We ran r²SCAN on Mg3Pd7As4 (C2/m) and found that its unscreened plasma energy of the conduction electrons is 3.37 eV, its unscreened plasma energy (minimum over polarisation directions) is 2.23 eV, its energy of the lowest plasmon mode is 15.54 eV, its plasmonic FOM (−Re ε/Im ε) at 633 nm is 0.21, its absorptance averaged over the solar spectrum in the opaque limit is 44 % and its light transmittance τv of a 10 nm layer is 30 %.
When La2Pt4As3P (P-4m2) is calculated with r²SCAN, the unscreened plasma energy of the conduction electrons is 3.82 eV, the unscreened plasma energy (minimum over polarisation directions) is 2.78 eV, the energy of the lowest plasmon mode is 13.45 eV, the absorptance averaged over the solar spectrum in the opaque limit is 48 %, the light transmittance τv of a 10 nm layer is 30 % and the hyperbolic bandwidth is 0.00 eV.